Calculated properties

H-covered Al(111) at a coverage of 7.3 H atoms/nm², starting from the clean surface, surface unit cell of 0.83 nm²
functional: r2SCAN+rVV10
remark: a rebuilt layer, which a real surface needn't reach; from a provisional projection
average back-bond ICOHP to Al before surface modification (bonds that stay intact, surface Al that receives 1 added H): -1.95 eV
mean ICOHP of remaining aluminum–aluminum back bonds after the modification at surface Al attached to 1 added H: -1.89 eV

hydroxylated α-Al₂O₃(0001) with 15.3 bridging OH/nm², after adsorption of 5.8 HCl/nm², surface unit cell of 1.37 nm²
functional: r2SCAN+rVV10
remark: from a provisional projection
⟨ICOHP⟩ of intact O–Al back bonds, before modification, surface O sites taking up 1 added H: -5.12 eV
post-modification mean ICOHP of surviving back bonds to Al at surface O bonded to 1 added H: -3.82 eV